First-principles data

[EAM (force field)] WMo5 (C2/m), (100) surface, 11.5 Å film: specific surface energy = 2.55 J/m²
[PET-OMat-S (machine-learned potential)] Zr3CN (0001) (R-3), 15.8 Å slab: specific surface energy = 2.62 J/m²
[PET-OMat-S (machine-learned potential)] ZrCS (010) (C2/m), 7.2 Å slab: specific surface energy = 1.13 J/m²
[PBEsol] CoPtSi2 (010) (Pmc21), 5.9 Å slab: specific surface energy = 2.37 J/m²
[LDA] β-brass (CuZn) (Pm-3m), (110) slab, 12.5 Å slab (remark: doubtful: it includes the strain energy of another functional's geometry): specific surface energy = 1.98 J/m²
[r²SCAN+D3(BJ)-ATM] Na5LiC6 (010) (Imm2), 6.1 Å slab: specific surface energy = 0.54 J/m²
[PBEsol] NaCoF4 (010) (Cmmm), 14.2 Å slab: specific surface energy = 0.16 J/m²
[PET-MAD-S 1.6 (machine-learned potential)] BeZn2S3 (11-20) (P3m1), 3.7 Å slab: specific surface energy = 0.41 J/m²
[SevenNet-0 (machine-learned potential)] Al4PAs2Sb (11-20) (R3m), 6.1 Å slab: specific surface energy = 0.55 J/m²
[PBEsol] wurtzite CdO (11-20) (P63mc), 5.5 Å slab: specific surface energy = 0.87 J/m² [measured: CdO (Fm-3m): mean surface energy = 0.5 J/m² (rough surface enthalpy from heat of dissolution of powder, heat of solution calorimetry)]
[PET-OMAD-S+D3(BJ) (machine-learned potential)] K4ZnAs2 (11-20) (R-3m), 5.7 Å slab: specific surface energy = 0.40 J/m²
[PBE] TiVGe4 (110) (F222), 8.6 Å slab: specific surface energy = 1.48 J/m²
[r2SCAN] fluorite-type CoSi2 (111), 18.4 Å slab: specific surface energy = 1.71 J/m²
[SevenNet-l3i5 (machine-learned potential)] pyrite-type PtSb2 (001), 6.5 Å slab: specific surface energy = 0.57 J/m²
[PET-OMat-S (machine-learned potential)] Cd3Se2Te (P3m1), (11-20) surface, 6.6 Å film: specific surface energy = 0.24 J/m²
[SevenNet-0 (machine-learned potential)] low quartz (SiO2), (10-10) slab, 11.4 Å slab: specific surface energy = 2.31 J/m² [measured: surface energy = 1.03 J/m² (quartz, single crystal, (10-10) face, fracture surface energy)]
[r2SCAN] Ni2MgSn (110) (Fm-3m), 8.6 Å slab: specific surface energy = 1.09 J/m²
[SevenNet-l3i5 (machine-learned potential)] IrSnO4 (100) (Cmmm), 10.0 Å slab: specific surface energy = 1.35 J/m²
[r2SCAN] alpha-TiPt (001), 4.8 Å slab (remark: doubtful: it includes the strain energy of another functional's geometry): specific surface energy = 1.83 J/m²
[LDA] chalcopyrite MgSiAs2 (110), 10.5 Å slab (remark: doubtful: it includes the strain energy of another functional's geometry): specific surface energy = 0.81 J/m²
[PET-OMat-S (machine-learned potential)] MnFeNi2 (100) (I-4m2), 5.3 Å slab: specific surface energy = 2.29 J/m²
[PBEsol] chalcopyrite AgGaS2 (110), 10.0 Å slab: specific surface energy = 0.43 J/m²
[PBEsol] CoFe (010) (Cmmm), 11.9 Å slab: specific surface energy = 2.64 J/m²
[SevenNet-l3i5 (machine-learned potential)] hexagonal GaN (10-10), 8.3 Å slab: specific surface energy = 1.52 J/m²
[LDA] Mn2Au5 (100) (C2/m), 9.0 Å slab (remark: doubtful: it includes the strain energy of another functional's geometry): specific surface energy = 1.98 J/m²
[PET-MAD-S 1.6 (machine-learned potential)] Ga2AlAsSb2 (100) (Imm2), 8.5 Å slab: specific surface energy = 0.63 J/m²
[PBE] La2Pd4CdPb (10-10) (P-3m1), 8.1 Å slab (remark: doubtful: it includes the strain energy of another functional's geometry): specific surface energy = 1.11 J/m²
[WC] CsCl-type SiCo (110) (Pm-3m), 17.7 Å slab (remark: doubtful: it includes the strain energy of another functional's geometry): specific surface energy = 1.16 J/m²
[r2SCAN] VMoN2 (11-20) (P-6m2), 6.9 Å slab (remark: doubtful: it includes the strain energy of another functional's geometry): specific surface energy = 2.65 J/m²
[PET-OMat-S (machine-learned potential)] LaMnRuSi2 (100) (I-4m2), 4.1 Å slab: specific surface energy = 1.66 J/m²
[PET-OMAD-S (machine-learned potential)] TiWC (11-20) (P3m1), 7.5 Å slab: specific surface energy = 3.57 J/m²
[PET-OMat-S (machine-learned potential)] Ni2GeSi (010) (P21/m), 10.1 Å slab: specific surface energy = 1.50 J/m²